When Mg$_{2}$Pt$_{2}$Ge (C2/c) is calculated with r²SCAN, the real part of the dielectric function at 633 nm is -2.8 and the Im(ε) at 633 nm is 18.

When ScRuCuZn (Pmmm) is calculated with r²SCAN, the real part of the dielectric function at 633 nm is -1.4 and the Im(ε) at 633 nm is 30.

When Au4Sn2BiSb (I4/mmm) is calculated with r²SCAN, the real part of the dielectric function at 633 nm is -25 and the Im(ε) at 633 nm is 25.

We ran r²SCAN on tetragonal LaRuRhP2 (I-4m2, #119) and found that its real part of the dielectric function at 633 nm is 4.2 and its Im(ε) at 633 nm is 17.

When Rh$_{7}$Bi (Fm-3m) is calculated with r²SCAN, the real part of the dielectric function at 633 nm is -20 and the Im(ε) at 633 nm is 34.

When Ti$_{2}$Cu (I4/mmm) is calculated with r²SCAN, the real part of the dielectric function at 633 nm is -2.2 and the Im(ε) at 633 nm is 30.

When PtAg$_{4}$Au (P4/mmm) is calculated with r²SCAN, the real part of the dielectric function at 633 nm is -13 and the Im(ε) at 633 nm is 9.5.

When HfTiIrCu (F-43m) is calculated with r²SCAN, the real part of the dielectric function at 633 nm is -5.7 and the Im(ε) at 633 nm is 12.